Calculations on the (001) face of Sc<sub>5</sub>TiIn<sub>6</sub> [Immm, No. 71] (6.6 Å film) with HISS yield a computed band gap of 0.00 eV.

Calculations on an ultrathin sheet of PbMn<sub>2</sub>I<sub>6</sub> [C2/m, No. 12] (1 layer) with HSE12s yield a computed band gap of 3.79 eV.

With HSE06, we obtain for RuCuGa<sub>2</sub> [P4/mmm, No. 123] a computed band gap of 0.00 eV.

Calculations on the (001) face of Co<sub>5</sub>Ni<sub>2</sub> [C2/m, No. 12] (16.2 Å film) with PBEsol yield a computed band gap of 0.00 eV.

Calculations on In<sub>5</sub>AlAs<sub>4</sub>Sb<sub>2</sub> [Pm, No. 6] with SG4 yield a computed band gap of 0.00 eV.

Calculations on AuCu<sub>4</sub> [I4/mmm, No. 139] with HSE12s yield a computed band gap of 0.00 eV.

With LDA, we obtain for the (001) face of BaPdZn<sub>2</sub> [Cmcm, No. 63] (11.3 Å film) a computed band gap of 0.00 eV.

Calculations on a (100) surface slab of CaRuSn (about 9 Å thick (on the ordered crystal's own axes), with Sr for the outermost Ca) with EV93 yield a computed band gap of 0.00 eV.

Calculations on an ultrathin sheet of YHBrI [P-3m1, No. 164] (1 layer) with HISS+SOC yield a computed band gap of 4.41 eV.

Calculations on Ti<sub>2</sub>TaSiGe<sub>5</sub> [C2, No. 5] with HSE03 yield a computed band gap of 0.00 eV.

With BEEF-vdW, we obtain for Ni<sub>3</sub>PdB<sub>2</sub> [Pm, No. 6] a computed band gap of 0.00 eV.

With optB88-vdW, we obtain for a (10-10) surface slab of Nb<sub>2</sub>CoAl<sub>3</sub> (about 13 Å thick (on the ordered crystal's own axes)) a computed band gap of 0.00 eV.